Q: What does r2SCAN give for BiInNi$_2$ [P4mm] (remark: without LO-TO splitting)?
A: The highest-frequency Γ mode without LO–TO splitting is 208 1/cm.

Q: What does PBEsol give for rutile-type ZnF$_2$ (remark: without LO-TO splitting)?
A: The highest-frequency Γ mode without LO–TO splitting is 508 1/cm.
When it is measured, the highest zone-centre phonon is 522 cm⁻¹ (rutile, single crystal, B2g mode).

Q: What does PET-OMat-S (machine-learned potential) give for Lu$_3$LaAs$_4$ [Cmmm] (remark: without LO-TO splitting)?
A: The highest-frequency Γ mode without LO–TO splitting is 194 1/cm.

Q: What does rev-vdW-DF2 give for CdGeBr$_4$ [C2/m] (remark: without LO-TO splitting)?
A: The highest-frequency Γ mode without LO–TO splitting is 181 1/cm.

Task: estimate the PBEsol+D3 result for K2BaSiSe4 [I-42m] (remark: without LO-TO splitting).
Answer: highest-frequency Γ mode without LO–TO splitting 407 1/cm

Q: What does r2SCAN give for RbKCdTe [F-43m] (remark: without LO-TO splitting)?
A: The highest-frequency Γ mode without LO–TO splitting is 99 1/cm.

Task: estimate the EAM (force field) result for Fe3Co3Pt2 [Fmmm] (remark: without LO-TO splitting).
Answer: highest-frequency Γ mode without LO–TO splitting 273 1/cm

Q: What does optB88-vdW give for InPd$_2$Hf [P4/mmm] (+1.6% biaxial strain in the (001) plane) (remark: without LO-TO splitting)?
A: The highest-frequency Γ mode without LO–TO splitting is 156 1/cm.

Task: estimate the WC result for TiMgBr$_6$ [R$\bar{3}$] (remark: without LO-TO splitting).
Answer: highest-frequency Γ mode without LO–TO splitting 267 1/cm

Task: estimate the PET-MAD-S 1.6 (machine-learned potential) result for PbNb$_2$ [I4/mmm] (remark: without LO-TO splitting).
Answer: highest-frequency Γ mode without LO–TO splitting 185 1/cm

Task: estimate the r2SCAN+D3(BJ) result for C$_2$N$_2$O$_6$S$_2$ [C2/c] (at 3 GPa) (remark: without LO-TO splitting).
Answer: highest-frequency Γ mode without LO–TO splitting 1731 1/cm

Q: What does rVV10 give for C$_{26}$H$_{16}$Te$_2$ [P2$_1$/c] (remark: without LO-TO splitting)?
A: The highest-frequency Γ mode without LO–TO splitting is 3102 1/cm.